Calculated properties

| compound | space group | theory | result |
|---|---|---|---|
| monoclinic Cr₂O₃F | P2₁, No. 4 | r²SCAN+U | theoretical density 4.76 g/cc; energy relative to the most stable decomposition products 9 meV atom⁻¹; electronic density of states at the Fermi level N(E_F) 0.15 per eV per atom |
| orthorhombic Mn₄ZrTh | Cmc2₁, No. 36 | r²SCAN | theoretical density 8.10 g/cc; energy relative to the most stable decomposition products 47 meV atom⁻¹; cohesive energy of the solid 4.14 eV/atom; electronic density of states at the Fermi level N(E_F) 0.74 per eV per atom |
| triclinic Bi₄O₅Se | P1̄, No. 2 | PBEsol | theoretical density 9.42 g/cc |
| orthorhombic PtU | Cmcm, No. 63 | r²SCAN | theoretical density 15.70 g/cc; cohesive energy of the solid 6.42 eV/atom; electronic density of states at the Fermi level N(E_F) 1.176 per eV per atom |
| CoThI6 | C2 | r²SCAN+U+rVV10 | theoretical density 5.43 g/cc; energy relative to the most stable decomposition products 34 meV atom⁻¹ |
| tetragonal Nb₂BaP₂ | I4/mmm, No. 139 | r²SCAN | theoretical density 5.72 g/cc; energy relative to the most stable decomposition products 80 meV atom⁻¹; cohesive energy of the solid 5.34 eV/atom; electronic density of states at the Fermi level N(E_F) 0.42 per eV per atom |
| monoclinic MoHfI₂Br₅ | Pc, No. 7 | r²SCAN+U+rVV10 | theoretical density 4.68 g/cc; energy relative to the most stable decomposition products 31 meV atom⁻¹ |
| tetragonal Co₄ScB₄ | P4₂/nmc, No. 137 | PBE | theoretical density 6.44 g/cc; energy relative to the most stable decomposition products 5 meV atom⁻¹; cohesive energy of the solid 5.98 eV/atom; electronic density of states at the Fermi level N(E_F) 0.64 per eV per atom |